Computed values

Compound, Symmetry, System, Method, Remark, Result
Sc2BiSe (10-10) surface, #166, 3.4-Å-thick slab, DFT-HSE06, -, mean density of states in a window of roughly ±0.2 eV centred on E_F 0.694 states/eV per atom
CaNiAgGe, #129, -, optB86b-vdW, -, mean density of states in a window of roughly ±0.2 eV centred on E_F 0.627 states/eV per atom
LaAu2, #74, -, DFT-PBEsol, -, mean density of states in a window of roughly ±0.2 eV centred on E_F 0.772 states/eV per atom
MoRu7 (11-20) surface, #187, 5.4-Å-thick slab, HISS, -, mean density of states in a window of roughly ±0.2 eV centred on E_F 0.793 states/eV per atom
Pt6Ni2Al, -, "(001)-oriented film, ~8 Å thick, indexed on the ordered crystal's axes, outermost Pt replaced by Pd", DFT-PBEsol, -, mean density of states in a window of roughly ±0.2 eV centred on E_F 1.299 states/eV per atom; spin polarisation of the electronic states near the Fermi level -19.72 %; maximum site-projected spin moment 0.399 μ_B
NbW2S4Te2, #8, "2D slab, 2L", rev-vdW-DF2, -, mean density of states in a window of roughly ±0.2 eV centred on E_F 0.386 states/eV per atom
In8GaBi2 (010) surface, #71, 8.0-Å-thick slab, DFT-HSE06, doubtful, mean density of states in a window of roughly ±0.2 eV centred on E_F 0.370 states/eV per atom
HfTa4Ir5, #123, -, HSEsol, -, mean density of states in a window of roughly ±0.2 eV centred on E_F 0.601 states/eV per atom